Computed values

MnCoPdPt (No. 25) was studied in MACE-MPA-0 (machine-learned potential) (remark: not the ground state), where its softest optical mode frequency at q = 0 (negative if unstable) equals 97.32 cm⁻¹.
InGa4N5 (No. 160) (ε_biax = +3% in the (0001) plane) was studied in GFN1-xTB (tight binding), where its strain energy equals 13.74 meV atom⁻¹ and its mean biaxial stress (tension positive) equals 5.105 GPa.
Within DFT (PBEsol), GeTi2O6 (No. 5) (cell parameters taken from HfTi2O6) is found to have a low-frequency dielectric constant of 8.3.
Within LAK, ThTiB4 (No. 65) (cell parameters taken from ThVB4) is found to have an electronic DOS in a window of about ±0.4 eV centered on the Fermi energy of 0.281 states/eV per atom.
Within DFT (PBE), InGaPAs (Cm) is found to have a formation energy from the elements of -0.26 eV atom⁻¹.
CSi4 (No. 166) was studied in RPBE, where its mean atomic volume equals 16.6 Å^3/atom.
As measured, Mg3P2 (Ia-3) has a band gap of 1.6 eV (approximate value). Mg3P2 (No. 224) was studied in GLLB-SC, where its calculated bandgap energy equals 2.49 eV.
Within r2SCAN meta-GGA, Ru2P (No. 225) (remark: without LO-TO splitting) is found to have a highest-frequency Γ mode without LO–TO splitting of 358 cm⁻¹.
Within BLYP, Mg2ZnO3 (No. 164) (ε_biax = -1% in the (0001) plane) is found to have a strain energy of 1.546 meV atom⁻¹ and a mean biaxial stress (tension positive) of -2.188 GPa.
SrMnO3 (C2221) (+3% biaxial strain in the (001) plane) was studied in DFT (PBEsol) (remark: not the ground state), where its magnetic moment equals 0.60 μ_B/atom.
Within r2SCAN meta-GGA, CuTe (No. 216) is found to have a bulk modulus K of 62 GPa.
Within DFT (PBEsol), HgMg4S5 (No. 160) is found to have a Debye temperature from elastic wave velocities of 270.3 K.
Within r2SCAN meta-GGA, CaMg2Bi2 (No. 164) is found to have a G_Hill of 26.20 GPa, a Young's modulus (Voigt–Reuss–Hill average) of 64.21 GPa, an elastic stiffness c11 of 76.94 GPa, an elastic stiffness c12 of 25.75 GPa and an elastic stiffness c13 of 19.63 GPa.
GaVC2 (No. 160) was studied in DFT (PBE), where its me* equals 0.59 m_0.
Within DFT-LDA, 24R-SiC (No. 160) (+1.5% uniaxial strain parallel to [0001]) is found to have a strain energy of 3.840 meV atom⁻¹ and a σ (uniaxial, tension positive) of 8.032 GPa.
Within BLYP, Ni3ZnN (Pm-3m) is found to have a mean atomic volume of 11.1 Å^3/atom.
TiNbCuAl5 (No. 123) was studied in PET-MAD-S 1.6 (machine-learned potential), where its mean atomic volume equals 15.3 Å^3/atom.
In experiments on La2O3 (P-3m1), the band gap is 5.4 eV. Within GW (G0W0@PBE), hexagonal La2O3 is found to have a calculated bandgap energy of 5.38 eV.
Within PET-OMat-S (machine-learned potential), SnWO5 (No. 26) is found to have a mean atomic volume of 17.5 Å^3/atom.
CsCl-type AgLi (Pm-3m) was studied in DFT (PBE), where its Voigt-Reuss-Hill Poisson ratio ν_VRH equals 0.355.
Within DFT (PBE), zinc-blende AlP (F-43m) (+0.75% biaxial strain in the (001) plane) is found to have a mean atomic volume of 21.0 Å^3/atom.
Within PBE+U, Sr3VRuO7 (No. 107) is found to have a maximum atom-resolved spin moment of 0.970 μ_B.
PbGe2 (No. 187) was studied in PET-MAD-S 1.6 (machine-learned potential), where its formation energy from the elements equals 0.21 eV atom⁻¹.
CdCoO2 (No. 115) (-0.5% uniaxial strain parallel to [110]) was studied in MACE-MPA-0 (machine-learned potential), where its strain energy equals 0.042 meV atom⁻¹ and its σ (uniaxial, tension positive) equals -0.188 GPa.
Within DFT (PBEsol), Sn2TaGeO8 (No. 25) is found to have a formation energy from the elements of -1.86 eV atom⁻¹.
Within PET-OMat-S+D3(BJ) (machine-learned potential), AsSI (No. 62) (+2% (001) biaxial strain, out-of-plane dimension fixed) is found to have a strain energy of 3.459 meV atom⁻¹ and a mean biaxial stress (tension positive) of 0.992 GPa.
CoAg3Cu2 (No. 99) was studied in SCAN, where its magnetic moment equals 0.30 μ_B/atom.
NiAgIn (No. 156) was studied in SevenNet-l3i5 (machine-learned potential), where its mean atomic volume equals 16.9 Å^3/atom.
When Pd3Fe (Cu3Au type, Pm-3m) is measured, the saturation moment per atom is 1.09 μB (0 K, ordered state). Within DFT-LDA, Pd3Fe (P4/mmm) (remark: not the ground state) is found to have a magnetic moment of 0.00 μ_B/atom.
Rb2Mg5Sn3 (No. 139) was studied in rSCAN (remark: doubtful: it includes the strain energy of another functional's geometry), where its formation energy from the elements equals -0.25 eV atom⁻¹.
A sheet of BiCl3 (-1.2% biaxial strain in its plane) was studied in PET-OMat-S (machine-learned potential), where its strain energy equals 0.944 meV atom⁻¹ and its average in-plane stress σ2D (+ tensile, − compressive) equals -0.231 N/m.
Ag2CO3 (C2/m) was studied in DFT (PBEsol) (remark: doubtful), where its lattice constant c equals 6.971 angstrom.